- subsurface F_i beneath Al/Co-terminated CoAl(110), the most weakly bound atom of an adsorbed layer of 4.4 F atoms/nm² (3 per cell), with the others left on the surface, most stable site up to 2.15 Å deep: rev-vdW-DF2 lowest of three vibrational eigenfrequencies with only the F atom free to move 291 cm-1, wavenumber ν̃ of the second highest of three localised fluorine vibrations in a static lattice 360 cm-1, F vib. freq. (fixed host, max. of 3 modes) 450 cm-1
- one fluorine atom introduced into the amorphous Ta36Si14N50 structure, in one cell, at the most stable site, with nearby atoms Ta 2.14, Ta 2.21, N 2.57 Å away: DFT (r2SCAN) (remark: a most stable site has a host atom moved to another place, and a lower one may have been missed; a learned potential made the glass) vibration frequency of the softest of the three fluorine modes in a static host 237 cm-1, frozen-host F vibrational frequency ν2 (second of three in ascending order) 289 cm-1, ω_max of the three F vibrational modes in the frozen-host approximation 364 cm-1
- adsorbed F atom on the Pt(111) surface, the most weakly bound atom of an adsorbed layer of 4.2 F atoms/nm² (2 per cell), with the others left on the surface, most stable site: rev-vdW-DF2 lowest of three vibrational eigenfrequencies with only the F atom free to move 69 cm-1, wavenumber ν̃ of the second highest of three localised fluorine vibrations in a static lattice 89 cm-1, F vib. freq. (fixed host, max. of 3 modes) 501 cm-1
- subsurface interstitial F under the N-terminated ε-TaN(10-11) surface, the most weakly bound atom of an adsorbed layer of 9.5 F atoms/nm² (8 per cell), with the others left on the surface, most stable site 2.15 to 4.3 Å deep: rev-vdW-DF2 lowest of three vibrational eigenfrequencies with only the F atom free to move 513 cm-1, wavenumber ν̃ of the second highest of three localised fluorine vibrations in a static lattice 522 cm-1, F vib. freq. (fixed host, max. of 3 modes) 530 cm-1